crystal; symmetry; system; theory; result
rhombohedral MgZrO₃; R32; -; r2SCAN; "lowest optical phonon at the zone centre (negative if imaginary) 198.3 cm⁻¹; mean lattice thermal conductivity at 300 K 9.715 W/(m K); lattice thermal conductivity across the c axis at 300 K 8.858 W/(m K); lattice thermal conductivity along the c axis at 300 K 11.43 W/(m K); mean lattice thermal conductivity at 300 K with a single isotope of each element 9.820 W/(m K)"
rhombohedral CdSiF₆; R-3; in the HgSiF₆ lattice; PBEsol; "lowest optical phonon at the zone centre (negative if imaginary) 104.2 cm⁻¹; mean electronic relative permittivity 2.197; long-wavelength refractive index (mean over directions) 1.482; birefringence (extraordinary less ordinary index) 0.013"